Crystal; Case; Method; Remark; ²H NMR quadrupolar coupling parameter C_Q [MHz]; Quadrupole asymmetry parameter η
non-crystalline In–Ga–Zn oxide with [In]:[Ga]:[Zn] = 2:1:2; "H atom (of a hydroxyl; nearest O at 1.023 and 3.11 Å; its O has Zn at 1.95 Å (which has 4 O), Zn at 1.99 Å (4 O), Zn at 2.10 Å (4 O); H at 1.264 Å) at two interstitial H from a split H2 (charge 0; as one H on metal and a hydroxyl; the metals nearest to either H are In at 1.9 Å, Zn at 2.4 Å, Zn at 2.4 Å, Zn at 2.5 Å and Zn at 2.5 Å)"; r2SCAN; "such values missed their lab check, which had only other elements; a learned potential made the glass"; 0.163; 0.05
non-crystalline In–Ga–Zn oxide with [In]:[Ga]:[Zn] = 3:2:1; "H atom (neighbours Ga at 1.73 Å (which has 5 O), Ga at 1.92 Å (4 O); nearest O at 2.37 and 2.50 Å) at interstitial H (charge -1; as H on metal; nearest metals Ga at 1.7 Å, Ga at 1.9 Å, Ga at 2.8 Å, Ga at 2.9 Å and In at 3.3 Å)"; r2SCAN; "such values missed their lab check, which had only other elements; a learned potential made the glass; usually not the lowest form at this charge"; 0.063; 0.06
non-crystalline In–Ga–Zn oxide with [In]:[Ga]:[Zn] = 1:2:1; "H atom (neighbours Ga at 1.63 Å (which has 4 O), Ga at 1.77 Å (4 O); nearest O at 2.44 and 2.53 Å) at interstitial H (charge -1; as H on metal; nearest metals Ga at 1.6 Å, Ga at 1.8 Å, Ga at 2.8 Å, In at 3.0 Å and Ga at 3.2 Å)"; LAK on r²SCAN geometries; "such values missed their lab check, which had only other elements; a learned potential made the glass; usually not the lowest form at this charge"; 0.105; 0.04
non-crystalline Ga-Zn oxide of metal composition Ga:Zn = 1:2; "H atom (of a hydroxyl; nearest O at 0.996 and 1.73 Å; its O has Ga at 1.84 Å (which has 4 O), Ga at 1.88 Å (4 O)) at interstitial H (charge -1; as a hydroxyl; nearest metals Ga at 2.4 Å, Ga at 2.5 Å, Zn at 2.8 Å, Ga at 2.8 Å and Zn at 3.3 Å)"; r2SCAN; "such values missed their lab check, which had only other elements; a learned potential made the glass; it may ionize in a larger cell; metals trap two of the electrons, and in HSE06 such forms are almost never as stable as charge +1; includes a lasting rearrangement of the glass"; 0.205; 0.10
non-crystalline In–Ga–Zn oxide with [In]:[Ga]:[Zn] = 1:4:1; "H atom (of a hydroxyl; nearest O at 0.967 and 2.57 Å; its O has Ga at 1.93 Å (which has 5 O), In at 2.30 Å (6 O)) at interstitial H (charge +1; as a hydroxyl; nearest metals Ga at 2.4 Å, In at 2.8 Å, Ga at 2.8 Å, Ga at 3.0 Å and In at 3.1 Å)"; r2SCAN; "such values missed their lab check, which had only other elements; a learned potential made the glass"; 0.300; 0.07
amorphous In-Ga oxide (In:Ga = 1:5); "H atom (neighbours Ga at 1.67 Å (which has 3 O), Ga at 1.75 Å (3 O); nearest O at 2.66 and 2.69 Å) at an O vacancy holding one H (charge +1; as H on metal; the missing O was bonded to 3 Ga; nearest metals Ga at 1.9 Å, Ga at 2.2 Å, Ga at 2.5 Å, Ga at 3.4 Å and Ga at 3.4 Å)"; HSE06 on r²SCAN geometries; "such values missed their lab check, which had only other elements; a learned potential made the glass; includes a lasting rearrangement of the glass"; 0.086; 0.19
non-crystalline In–Ga–Zn oxide with [In]:[Ga]:[Zn] = 2:1:3; "H atom (neighbours Zn at 1.67 Å (which has 4 O), Zn at 1.78 Å (4 O), Zn at 2.18 Å (4 O); nearest O at 2.40 and 2.44 Å) at an O vacancy with one H 2.6 Å away (charge -1; as H on metal; the missing O was bonded to 3 In and 1 Zn; the metals nearest to the vacant site are In at 1.8 Å, Zn at 2.3 Å, In at 2.3 Å, In at 2.6 Å and Zn at 2.8 Å)"; r2SCAN; "such values missed their lab check, which had only other elements; a learned potential made the glass; it may ionize in a larger cell; metals trap two of the electrons, and in HSE06 such forms are almost never as stable as charge +1"; 0.045; 0.81
amorphous In-Ga-Zn oxide (In:Ga:Zn = 5:1:6); "H atom (neighbours In at 1.86 Å (which has 4 O), In at 2.06 Å (5 O); nearest O at 2.50 and 2.59 Å) at an O vacancy with one H 2.0 Å away (charge -1; as H on metal; the missing O was bonded to 1 In, 1 Ga and 1 Zn; the metals nearest to the vacant site are Zn at 1.6 Å, Ga at 1.7 Å, In at 2.3 Å, Zn at 3.4 Å and In at 3.4 Å)"; HSE06 on r²SCAN geometries; "such values missed their lab check, which had only other elements; a learned potential made the glass; it may ionize in a larger cell; metals trap two of the electrons, and in HSE06 such forms are almost never as stable as charge +1"; 0.059; 0.13
amorphous Ga-Zn oxide (Ga:Zn = 1:1); "H atom (neighbours Ga at 1.62 Å (which has 3 O), Zn at 1.94 Å (3 O); nearest O at 2.85 and 2.87 Å) at an O vacancy holding one H (charge +1; as H on metal; the missing O was bonded to 2 Ga and 1 Zn; nearest metals Ga at 1.8 Å, Zn at 2.1 Å, Ga at 2.8 Å, Zn at 2.9 Å and Ga at 3.2 Å)"; LAK on r²SCAN geometries; "such values missed their lab check, which had only other elements; a learned potential made the glass"; 0.078; 0.11
non-crystalline In–Ga–Zn oxide with [In]:[Ga]:[Zn] = 2:3:1; "H atom (neighbours Ga at 1.69 Å (which has 3 O), In at 1.87 Å (4 O); nearest O at 2.71 and 2.73 Å) at an O vacancy holding two H (charge +2; as one H on metal and a hydroxyl; the missing O was bonded to 2 In and 1 Ga; nearest metals Ga at 1.8 Å, In at 2.1 Å, In at 2.5 Å, Ga at 2.9 Å and Zn at 3.1 Å)"; r2SCAN; "such values missed their lab check, which had only other elements; a learned potential made the glass"; 0.084; 0.08
non-crystalline In-Zn oxide of metal composition In:Zn = 2:1; "H atom (neighbours In at 1.84 Å (which has 5 O), In at 1.96 Å (5 O); nearest O at 2.72 and 2.77 Å) at interstitial H (charge -1; as H on metal; nearest metals In at 1.8 Å, In at 2.0 Å, Zn at 2.9 Å, Zn at 3.1 Å and In at 3.4 Å)"; LAK on r²SCAN geometries; "such values missed their lab check, which had only other elements; a learned potential made the glass; usually not the lowest form at this charge"; 0.069; 0.07
non-crystalline In-Zn oxide of metal composition In:Zn = 1:5; "H atom (of a hydroxyl; nearest O at 0.999 and 1.61 Å; its O has Zn at 1.99 Å (which has 4 O), Zn at 2.04 Å (4 O), Zn at 2.07 Å (5 O)) at interstitial H (charge +1; as a hydroxyl; nearest metals Zn at 2.3 Å, Zn at 2.4 Å, Zn at 2.6 Å, Zn at 2.7 Å and Zn at 2.8 Å)"; HSE06 on r²SCAN geometries; "such values missed their lab check, which had only other elements; a learned potential made the glass; includes a lasting rearrangement of the glass"; 0.190; 0.03
non-crystalline In–Ga–Zn oxide with [In]:[Ga]:[Zn] = 10:1:1; "H atom (of a hydroxyl; nearest O at 0.987 and 1.74 Å; its O has In at 2.12 Å (which has 5 O), Zn at 2.17 Å (4 O), In at 2.35 Å (6 O)) at interstitial H (charge -1; as a hydroxyl; nearest metals In at 2.3 Å, Zn at 2.4 Å, In at 2.5 Å, In at 2.7 Å and In at 2.9 Å)"; r2SCAN; "such values missed their lab check, which had only other elements; a learned potential made the glass; it may ionize in a larger cell; metals trap two of the electrons, and in HSE06 such forms are almost never as stable as charge +1; includes a lasting rearrangement of the glass"; 0.224; 0.01
non-crystalline In-Ga oxide of metal composition In:Ga = 1:1; "H atom (of a hydroxyl; nearest O at 0.994 and 1.69 Å; its O has Ga at 1.88 Å (which has 4 O), In at 2.12 Å (6 O)) at interstitial H (charge +1; as a hydroxyl; nearest metals Ga at 2.5 Å, In at 2.7 Å, In at 2.7 Å, Ga at 2.8 Å and In at 3.1 Å)"; LAK on r²SCAN geometries; "such values missed their lab check, which had only other elements; a learned potential made the glass"; 0.200; 0.06